crystal  space group  system  method  remark  net magnetic moment μ [Bohr magnetons per atom]  measured
VZrPt2S8  P3m1  -  r2SCAN+rVV10  -  0.09  -
CsVSe2  C2/c  spins ferromagnetic  DFT-r2SCAN  -  0.28  -
FePt₃  P4/mmm  -  LDA (VWN)  -  0.00  FePt3 (disordered fcc, Fm-3m): saturation moment per atom 1 μB (disordered by cold working, low temperature)
HgCoC₄N₄Se₄  I4̄  -  DFT (LDA)  -  0.21  -
MnFe₅Al₄  P4/mmm  -  DFT (LDA)  -  0.32  -
CoPt₅Zn₄  P4/mmm  +1% (001) biaxial strain  DFT-r2SCAN  -  0.25  -
Gd₂S₂Te  P3̄m1  -  SOGGA  -  2.80  -
YFeI  P3̄m1  -  vdW-DF2  -  0.36  -
Ru₂RhNi₂Co₅  R3̄m  -  DFT-r2SCAN  -  1.63  -
CuNiCl₃I  P1  -  DFT (LDA)  not the ground state  0.47  -
MnFeCo₂Ni₄  Pmm2  -4.5% (001) biaxial strain  DFT (LDA)  -  1.33  -
LaCuF₆  R3̄m  at the lattice parameters of AcCuF₆  DFT-r2SCAN  -  0.25  -
Fe₅PtNi₂  I4/mmm  -  DFT-HSE06  -  2.20  -
Fe4Ni5Pt  Amm2  -  DFT-r2SCAN  -  1.53  -
ScMn₂  Fd3̄m  -  DFT (LDA)  doubtful  0.00  -
CePd₂Al₃In₅  Cm  -  DFT-PBEsol  -  0.09  -
Mn₅In  Cmmm  -  r2SCAN+SOC  doubtful  0.52  -
FeRhPt  P4/nmm  -  DFT-r2SCAN  -  1.22  -
cubic perovskite TlNiF₃  Pm3̄m  -  DFT-r2SCAN  not the ground state  0.40  TlNiF3 (6H, P63/mmc): saturation moment per atom 0.084 μB (77 K)
PtCo4Ni3  Pmm2  -2% biaxial strain in the (010) plane  DFT-PBEsol  -  1.11  -
Ni7Ge  Fm-3m  -  vdW-DF-C09  -  0.30  -
BaCrS2  P4/nmm  +3% biaxial strain in the (001) plane  DFT (LDA)  -  0.97  -
Hf₃VS₈  R3̄m  -  r2SCAN+D3(BJ)  -  0.08  -
Cu₄As₆N₁₂O  I4̄3m  external pressure of 12 GPa  DFT-PBEsol  -  0.02  -
Fe₃Mn₂Pt₄Ni₃  P2/m  -  EV93  not the ground state  1.58  -
Fe₂Rh₅Pt  I4/mmm  biaxially strained by +3% in the (001) plane, cell otherwise fixed  DFT-r2SCAN  -  1.07  -
CsTiI3  P63/mmc  +1% biaxial strain in the (10-10) plane  DFT (LDA)  -  0.28  -
CoCuAl₅  R3m  -  DFT-r2SCAN  -  0.13  -
Zr₂Fe₃Co  P6₃/mmc  at the lattice parameters of Nb₂Fe₃Co  N12  -  0.21  -
PdCrTe4  P2/m  -  rev-vdW-DF2  -  0.45  -
CoCu4Al2  I4mm  -  DFT-PBEsol  -  0.22  -
Fe₃GaAl₂  P4/mmm  -  DFT (LDA)  doubtful  0.32  -